compound	symmetry	system	theory	remark	ionization energy [eV]
PtS3Se3Sn2	Cm	2D sheet, N = 2 layers	GGA-PBE	doubtful	5.68
O8PbSn3 (010) surface	Cmmm	10.4 Å slab	r²SCAN+rVV10	-	7.47
Cl2Li5N (11-20) surface	R-3m	3.6 Å slab	HSE	-	3.76
O2PbSn	P21/m	2D sheet, 1 ML	LDA	-	4.71
Al2BInP4 (11-20) surface	P3m1	9.4 Å slab	PBEsol+D3	-	5.03
CuPt-ordered Ga0.5Al0.5As (11-20) surface	-	8.0 Å slab	revPBE+D3(BJ)	-	4.97
rock-salt CaO	Fm-3m	(110) surface, 10.2 Å film	r²SCAN	-	3.79
La2O2Se (11-20) surface	P-3m1	6.1 Å slab	GGA-PBEsol	-	4.00
α-cristobalite GeO2 (001) surface	-	9.1 Å slab	GGA-PBE	-	8.09
ordered In0.5Ga0.5Se	P-3m1	2D sheet, N = 2 layers	PBEsol+D3(BJ)	-	5.51
AsGa2InP2	-	(100) slab, thickness ≈ 8 Å, indices referred to the ordered cell, N substituted for the outermost As	HSE06@PBE	-	5.65
monoclinic Ga2O3 (100) surface	-	17.9 Å slab	HSE06@PBE	-	8.33